Q: What does LDA give for Li5NaCl6 (C2/m)?
A: The average of the 6 shortest interatomic distances from the Na site is 2.632 Å.

Task: estimate the PBE result for monoclinic NaCrO₂ (C2/m).
Answer: average of the 6 shortest interatomic distances from the Na site 2.370 Å